Simulation summary

reduced-density amorphous InGaZnO4 (ρ = 5.53 g cm⁻³), Ga atom (bonded to 4 O; 3.88 Å from the defect) at an O vacancy holding two H (charge 0; as two H on metals; the missing O was bonded to 3 In and 1 Ga; nearest metals Ga at 1.9 Å, In at 2.3 Å, In at 2.4 Å, In at 2.8 Å and Zn at 3.3 Å) by HSE06 on r2SCAN geometries (remark: such values missed their lab check; a learned potential made the glass; includes a lasting rearrangement of the glass) => C_Q(⁷¹Ga) 21.9 MHz